DFT results

Calculations on a neutral missing Mg atom (v_Mg) (site 2 of 3) in SrMg5Y4 in P4/mmm (40-atom simulation cell, with respect to the elemental phases) with PET-OMAD-S (machine-learned potential) yield a formation energy of 0.93 eV.
With LDA, we obtain for a neutral missing Ge atom (v_Ge) (site 2 of 2) in ordered Ge0.1875Si0.8125 in C2 (48-atom supercell, Ge-rich conditions) (remark: doubtful: it includes the strain energy of another functional's geometry) a formation energy of 3.62 eV.
Calculations on FeCo3Pd2 in P-3m1 with PBEsol yield an elastic constant C13 of 157.5 GPa, an elastic constant C33 of 360.5 GPa, an elastic constant C44 of 56.94 GPa, a largest spin moment on one atom of 2.580 μB, a Poisson's ratio (Hill average) of 0.355 and a longitudinal speed of sound in a polycrystal of 5.451 km/s.
With PBEsol, we obtain for a neutral missing Y atom (v_Y) in MgY4Te5 in I4/m (30 atoms per supercell) a density of states within about 0.4 eV of the Fermi level of 0.459 states/eV per atom.
Calculations on an ultrathin sheet of Zr3NbS8 in R-3m (2 monolayers) with r2SCAN yield a work function of 5.48 eV.
Calculations on a neutral missing O atom (v_O) in La2NiTiO6 in R-3 (30 atoms per supercell) with r2SCAN (remark: not the ground state) yield a largest shift of a host atom of 0.303 Å.
Calculations on Pb substituting for Ag in Ba5Ag2Sn in Fmmm (1 in 8) with LDA yield a density of states within about 0.4 eV of the Fermi level of 0.867 states/eV per atom.
Calculations on a (100) slab of FeCo5Ni2 in I4/mmm (3.5 Å slab) with r2SCAN+rVV10 (remark: doubtful) yield a spin polarisation near the Fermi level of -56.28 %.
With HSE06, we obtain for ZrSn3S4Se4 in C2/m a theoretical widest gap near the Fermi level of 0.819 eV and a theoretical gap between filled and empty levels of 0.819 eV.
With HSE06, we obtain for a Si-for-Ge substitution (Si_Ge) (next to 2 Ge and 8 Hf) in Hf4MoGe3 in C2/c (substitution level 1/12) a density of states within about 0.4 eV of the Fermi level of 0.361 states/eV per atom.
Calculations on a (0001) slab of Ni3Au2In2 in R-3m (20.0 Å slab) with r2SCAN yield a work function of 4.59 eV.
Calculations on a Ru-for-Ir substitution (Ru_Ir) in MgIrZn2 in I4/mmm (substitution level 1/9) with HSE06 yield a substitution energy of 0.89 eV.
Calculations on V3Cr3Pd2 in R32 with SevenNet-0 (machine-learned potential) yield a transverse speed of sound in a polycrystal of 1.976 km/s and an elastic Debye temperature of 282.5 K.
With r2SCAN, we obtain for a Nb-for-vanadium substitution (Nb_V) (site 2 of 2) in SrTa2V2O11 in Cm (substitution level 1/4) (remark: doubtful: two programs disagree under PBEsol) a substitution energy of -0.53 eV.
With HSE06, we obtain for a (010) slab of M-type GdTaO4 in C2/c (5.5 Å slab) a theoretical band gap of 5.66 eV.
With PBEsol, we obtain for a (110) slab of ScHf4Zn5 in P4/mmm (4.6 Å slab) a surface energy of 1.87 J/m².